PET-OMAD-S (machine-learned potential) gives Pb2Nb3Ta3 (R32) a bulk modulus K of 159 GPa.

EAM (force field) predicts that Pt9Fe (P-6m2) has a bulk modulus K of 260 GPa.